{"compound": "gas-phase dissociative ionization e⁻ + Mo(allyl)(CO) → Mo(CO) + allyl⁺ + 2 e⁻", "method": "r2SCAN-D4//ωB97X-D3(BJ)", "remark": "not checked against measurements; a ground state's spin is unsure", "thermochemical threshold energy at 0 K [eV]": 11.09}
{"compound": "amorphous Ta2O5 with 4.7 OH per nm²", "system": "reaction [C4H9S]* + Ru(EtCp)2 → EtCp* + [C4H9S]Ru(EtCp) (Ru(EtCp)2 = bis(ethylcyclopentadienyl)ruthenium) at a full inhibitor layer of butanethiol (bound by BuSH + OH* → C4H9S* + H2O; 3.1 per nm²), 1.27 nm² cell", "method": "optB88-vdW//r2SCAN+rVV10", "remark": "not checked against measurements; one patch of a glass that a learned potential made; the separated products may be too high; the slab has a lower form", "reaction energy (from the separated reactants to the separated products) [eV]": 1.57}
{"compound": "the reaction AlH3Cl* → AlH2Cl* + H* on Al/Sc-terminated Al3Sc(111)", "method": "optB88-vdW//rev-vdW-DF2", "remark": "this method puts whole depositions too far uphill", "reaction energy (each species adsorbed separately) [eV]": -0.41}
{"compound": "monoclinic HfO₂, space group P21/c, doped with strontium (3.12% of cation sites) and containing 1.56% compensating oxygen vacancies", "system": "coherent with the (111) plane of the polar phase at 0% biaxial strain, in its own most stable orientation, one SQS supercell (Hf₃₁SrO₆₃)", "method": "r2SCAN+rVV10", "remark": "the monoclinic phase is strongly distorted", "density [g/cm³]": 9.800, "effective polar phonon frequency [cm-1]": 264}
{"compound": "α-SiO₂(0001) (quartz) with 9.7 geminal Si–OH groups per nm²", "system": "Hf atom (in C12H33HfN4; bonded to 4 N, and to O of the surface) of reacted Hf(NEtMe)4 (turned into C12H33HfN4 (with H from the slab, on O)), θ = 0.70 nm⁻²", "method": "r2SCAN on r2SCAN+rVV10 geometries", "remark": "other products may be lower", "Bader charge of Hf (ground state) [e]": 2.39, "Bader charge of Hf (with the core hole, counting its charge) [e]": 2.39, "adsorbate's gain of Bader electrons with the core hole (which overstates the charge transfer)": 0.13}
{"compound": "amorphous In-Ga-Zn oxide (In:Ga:Zn = 4:1:1)", "system": "In atom (bonded to 5 O; 3.73 Å from the defect) at interstitial H (charge -1; as H on metal; nearest metals Zn at 1.6 Å, In at 1.8 Å, In at 3.0 Å, Ga at 3.2 Å and In at 3.2 Å)", "method": "HSE06 on r2SCAN geometries", "remark": "such values missed their lab check, which had only other elements; a learned potential made the glass; usually not the lowest form at this charge", "quadrupole coupling C_Q of ¹¹⁵In [MHz]": 119}
{"compound": "Sc-substituted wurtzite AlN (37.5% cation-site substitution)", "system": "fully relaxed, single Al₃₀Sc₁₈N₄₈ SQS", "method": "r²SCAN", "remark": "the same calculation in r2SCAN+rVV10 missed its lab check", "electromechanical coupling kt² [%]": 21.0}
{"compound": "S on Ti sites of the (113) twin boundary in the C54 polymorph of TiSi₂", "system": "areal solute density 1.4 atoms/nm², lattice parameters ordered a < b < c", "method": "LAK + Landauer transport", "remark": "the same calculation in r2SCAN missed its lab check on pure metals' clean boundaries; may not be converged", "specific resistance added to the clean boundary's [fΩ m²]": 0.53, "specific resistance [fΩ m²]": 2.19, "mean electron reflection probability [%]": 57.0, "Landauer conductance per area [×10¹⁵ S/m²]": 0.2603}
{"compound": "single oxygen vacancy co-decorated with H and F near the amorphous HfO₂/amorphous InGa₃Zn₂O₈ heterointerface", "system": "at a depth of 0.2 Å in amorphous HfO₂ from interface 1", "method": "r²SCAN", "remark": "one site in one model; this method missed its lab check", "O-H bond length (charge state +2) [Å]": 0.973, "harmonic O-H stretch wavenumber (charge state +2) [cm-1]": 3615, "anharmonic O-H stretch wavenumber (charge state +2) [cm-1]": 3419, "harmonic O-D stretch wavenumber (charge state +2) [cm-1]": 2632, "anharmonic O-D stretch wavenumber (charge state +2) [cm-1]": 2528}
{"compound": "bare TiN(100)", "system": "WF6 adsorbed on a full inhibitor layer of bis(dimethylamino)dimethylsilane (bound by SiMe2(NMe2)2 → SiC4H12N* + C2H6N*; 1.1 per nm²), 1.78 nm² cell, gas at 10 Pa", "method": "transition-state theory on r2SCAN+rVV10", "remark": "not checked against measurements; with estimated vibrations", "log10 of the equilibrium fractional coverage by the intact molecule, ignoring reactions (400 °C)": 0.0}
{"compound": "gas-phase dissociation α-terpinene → C9H13 (SMILES C[CH]C1=CC=C(C)CC1) + CH3", "system": "parent molecule: 1-isopropyl-4-methyl-1,3-cyclohexadiene", "method": "PBE0-D3(BJ)//ωB97X-D3(BJ)", "remark": "not checked against measurements", "bond dissociation energy at 0 K [eV]": 2.65}
{"compound": "amorphous Al2O3 with 7.2 OH per nm²", "system": "Cl atom (bonded to W; one of 4 alike) of intact adsorbed WOCl4, coverage 0.90 per nm²", "method": "r2SCAN ΔSCF on r2SCAN+rVV10 geometries", "remark": "not checked against measurements; one small patch, and a learned potential made the glass; the surface is metastable, as it has a lower form; a bond of the surface opens", "core-level Cl 2p3/2 binding-energy shift (relative to Cl bonded to W in gaseous WOCl4) [eV]": -1.84, "initial-state part of the Cl 2p3/2 shift (relative to Cl bonded to W in gaseous WOCl4) [eV]": -0.98, "final-state (screening) part of the Cl 2p3/2 shift (relative to Cl bonded to W in gaseous WOCl4) [eV]": -0.86}
{"compound": "t-HfO₂ (001) slab in vacuum (P42/nmc, 6 cation layers)", "system": "(a, b, c) = (3.6, 3.6, 5.2) Å for indexing, bare slab in a (2 × 1) simulation cell", "method": "r2SCAN+rVV10", "remark": "not checked against measurements; it may have no barrier to the lower form; only metastable", "effective coordination number in cation layer 1 (counted from the surface, mean of both faces)": 4.7, "effective coordination number in cation layer 2 (counted from the surface, mean of both faces)": 5.8, "effective coordination number in cation layer 3 (counted from the surface, mean of both faces)": 6.2}
{"compound": "gaseous CH3Cl", "method": "PBE0-D3(BJ)", "dipole moment [D]": 1.90, "HOMO energy [eV]": -8.47, "calculated HOMO-LUMO gap [eV]": 8.24, "zero-point energy [kJ/mol]": 99.3, "standard entropy at 298 K [J/(mol K)]": 234, "harmonic wavenumber of the strongest infrared band [cm-1]": 755}
{"compound": "gas-phase reaction BBr3(NH3) → BBr3 + NH3", "method": "PBE0-D3(BJ)", "remark": "this method missed its lab check", "bond dissociation enthalpy at 298 K [kJ/mol]": 116.0, "reaction entropy at 298 K and 1 bar [J/(mol K)]": 152}
{"compound": "(2×2) phase of fcc-site O on Ir(111) at 1/4 ML coverage", "system": "C atom (in C2H5O; bonded to 3 H and C) of reacted Si(OEt)4 (split into C6H15O3Si (on Ir and O) and C2H5O (on Ir)), θ = 0.98 nm⁻²", "method": "r2SCAN on r2SCAN+rVV10 geometries", "remark": "other products may be lower", "Bader charge of C (ground state) [e]": 0.00, "Bader charge of C (with the core hole, counting its charge) [e]": -1.11, "adsorbate's gain of Bader electrons with the core hole (which overstates the charge transfer)": 0.44}